Formula & Symmetry & Case & Functional & Remark & ΔE_sub [eV] \\
\hline
monoclinic Ni₃Se₄O₁₀Cl₂ & C2/m & Bi dopant on a Se site, on 1 of 8 sublattice sites & hybrid DFT (HSE06) & not the ground state & 1.31 \\